Simulation summary

Ag1 Au6 In3 in P2₁/m, Ag_In⁰ (next to 7 Au and 1 In), 40-atom supercell, elemental reference states | BEEF-vdW (remark: doubtful: it includes the strain energy of another functional's geometry) | formation energy E_f: 0.23 eV
LaGe5 in Immm, neutral Ge vacancy (10-fold site), 24-atom cell | r²SCAN | D(E) averaged from about 0.4 eV below to about 0.4 eV above EF: 0.363 states/eV per atom
Ag6Te2Se6BrCl in R3m | HSE | theoretical density: 5.337 g cm⁻³ | mean nearest-neighbour (NN) spacing: 2.588 Å | a: 8.201 Å | lattice constant c: 23.90 Å | mean interatomic distance between bromine and its 3 nearest neighbouring atoms: 2.772 Å | mean interatomic distance between chlorine and its 3 nearest neighbouring atoms: 2.641 Å
Cr1 K1 O8 S2 in P-3, Se_S, on 1 of 6 sublattice sites | PBEsol+DMFT | largest screened d-shell local moment in the paramagnetic phase: 2.930 μB | highest instantaneous on-site magnetic moment of the d electrons: 3.064 μB
aluminum in Immm, Ir_Al, on 1 of 48 sublattice sites | MACE-MPA-0 (machine-learned potential) | substitution energy E_sub: -1.66 eV
H6 Sr1 Te1 in C2/m | GGA-PBEsol | theoretical density: 2.237 g cm⁻³ | mean nearest-neighbour (NN) spacing: 1.991 Å | b: 6.142 Å | lattice constant c: 6.152 Å | angle between the a and c axes of the conventional cell: 125.2 ° | average distance from H to the nearest atom: 1.931 Å
InGaTe in P3m1, (11-20) surface, 4.2 Å film | MACE-MPA-0 (machine-learned potential) (remark: doubtful) | surface formation energy: 0.24 J/m^2
Cu6 Zn1 in R-3, Hg_Zn, on 1 of 4 sublattice sites | GGA-PBEsol | D(E) averaged from about 0.4 eV below to about 0.4 eV above EF: 0.303 states/eV per atom
Bi1 Ga1 Ni5 in P4/mmm, Ni_Ga⁰, 28-atom simulation cell | r²SCAN | average outward relaxation of the first-neighbor shell around the defect: -0.034 Å | largest displacement of a host atom: 0.046 Å
Cd1 S4 Se2 Zn5 in Pm, S_Se⁰ (site 1 of 2), 24-atom supercell, elemental reference states | WC (remark: doubtful: it includes the strain energy of another functional's geometry) | formation energy E_f: -0.17 eV
TiPt5, (100) film, about 10 Å thick | GGA-PBEsol | work function: 5.23 eV
Hg1 Ir3 La2 in R-3m | PET-MAD-S 1.6 (machine-learned potential) | bulk modulus B: 137 GPa